DFT results

InGa2TeSe2, sheet, +2% uniaxial strain in its plane, at right angles to a shortest lattice vector / DFT-LDA / hole effective mass mh* harmonically averaged over directions: 0.217 m_0 / energy relative to the unstrained structure: 2.410 meV per atom / uniaxial stress (tension positive): 1.172 N/m